At the SevenNet-0 (machine-learned potential) level, Ge substituting for Sn (6-fold site) in CaSn2O4 in Imma (1 in 8) shows an energy of substitution of 0.13 eV.

At the DFT-PBEsol level, the (100) face of TiMo8 in C2/m (slab thickness = 6.0 Å) shows a γ_surf of 3.46 J/m².

At the DFT-r2SCAN level, MoIr2 in Pnma shows an a of 4.781 Å, a b lattice parameter of 4.377 Å, a unit-cell parameter c of 8.332 Å, a ρ_calc of 18.30 g/cm^3, a ⟨dNN⟩ of 2.695 Å and a smallest interatomic separation of 2.694 Å.

At the r²SCAN+SOC level, the (100) face of TaNb2Mo3 in Pmma (slab thickness = 9.1 Å) (remark: doubtful: it includes the strain energy of another functional's geometry) shows a γ_surf of 2.62 J/m².

According to SevenNet-0 (machine-learned potential), PbO2 (lead dioxide) in Pnma has a heat of formation of -0.82 eV/atom. Experiment gives PbO2 (tetragonal, P42/mnm) a formation enthalpy of -277 kJ/mol.

At the DFT-HSE06 level, the (010) face of CsNa2F3 in Immm (slab thickness = 11.4 Å) shows an IP of 7.40 eV.

According to DFT-PBEsol, substitutional lead on the aluminum site (PbAl) in Mn2CoAl in F-43m (on 1 of 8 sublattice sites) (remark: doubtful) has a net spin magnetization integrated over the cell of 17 μB and a maximum local spin moment of 2.563 μB.

At the r²SCAN+D3(BJ)-ATM level, substitutional silver on the magnesium site (AgMg) in Li2CaMgCl6 in R3 (on 1 of 4 sublattice sites) shows an energy of substitution of 5.43 eV.

At the r²SCAN+D3(BJ)+SOC level, the (11-20) face of NbRuGe in P-6m2 (slab thickness = 10.6 Å) shows a γ_surf of 2.82 J/m².

According to DFT-HSE06, the (100) face of K2TlBr3 in Immm (slab thickness = 9.3 Å) has an electron affinity χ of 1.35 eV.

At the DFT-r2SCAN level, the (100) face of CsAuH3 in I4/mmm (slab thickness = 12.5 Å) shows an electron affinity χ of 1.99 eV.

At the r²SCAN+SOC level, RbAgS3 in C2/c shows a calculated energy gap of 1.65 eV.